[DFT-PBE] V₂Ti₂ZrN₅ (Immm), under biaxial strain of -0.5% in the (001) plane: unit cell dimension a = 3.016 angstrom, lattice constant b = 4.284 angstrom, c lattice constant = 15.10 angstrom, calculated density = 6.108 g cm⁻³, average nearest-neighbour interatomic distance = 2.090 angstrom, shortest Ti–X distance (X in the first shell) = 2.076 angstrom